Calculated properties

* Ga2InN3 (R3), uniaxial strain ε = +1.6% along [0001]: r2SCAN mean transverse normal strain -0.352 %